Computed values

PBEsol predicts that polar orthorhombic (Pca21) HfO2 with N on 3.12% of the anion sites and compensating vacancies on 1.56% of the O sites ((111) film at +2% biaxial strain, Hf32O61N2 cell, uniform polarization reversal with oxygen crossing the cation planes, through Pbcm) (remark: not checked against measurements) has a ferroelectric switching barrier of 181.0 meV per formula unit, a relative energy of the reversed state (initial state = 0, dopants not redistributed) of 15.3 meV per formula unit and a half the switched polarization along c of 70.3 μC cm⁻². LAK on r²SCAN geometries predicts that an O atom (bonded to 2 In and 1 Ga; 3.48 Å from the defect) at interstitial H (charge -1; as a hydroxyl; nearest metals Ga at 2.4 Å, Ga at 2.4 Å, In at 3.0 Å, In at 3.0 Å and Zn at 3.3 Å) in amorphous InGaZnO_x (In/Ga/Zn molar ratio 3/1/1) (remark: such values missed their lab check; a learned potential made the glass; metals trap two of the electrons, and in HSE06 such forms are almost never as stable as charge +1; includes a lasting rearrangement of the glass) has a ¹⁷O quadrupolar coupling constant C_Q of 4.86 MHz. r²SCAN-D4/SMD//B3LYP-D4 gives Zr–O bond cleavage by F⁻ in the zirconium silicate cluster model Zr(OSiH3)2(OH)-OSiH3 in aqueous solution (3 additional explicit H₂O, etchant at 1 mol L⁻¹, path starting with binding of the new group at the metal center) (remark: this method missed its lab check; the metal has fewer neighbors than in many solids, so may react far more easily than its film; the metal may hold too few waters; ωB97M-V's barriers on metals are below measured ones; forms with a further bridge, which can be much lower, were left out) a largest free energy barrier at 25 °C measured from the reactants or any preceding minimum of 51.3 kJ/mol and a common logarithm of the transition-state theory (TST) rate per bond per second in 1 molar etchant at 25 °C of 3.8. r²SCAN+rVV10 predicts that a free-standing (-201) film of 6 cation layers cut from β (C2/m) Ga2O3 (indexed on a 12.2 × 3.0 × 5.8 Å cell, 2×1 cell, with 2 × (O added as a peroxide) on each face per 45 Å² cell) (remark: not checked against measurements) has an average Bader charge per cation in cation layer 1 from each surface, both sides averaged of 1.94 e, an average Bader charge per cation in cation layer 2 from each surface, both sides averaged of 1.93 e and an average Bader charge per cation in cation layer 3 from each surface, both sides averaged of 1.95 e.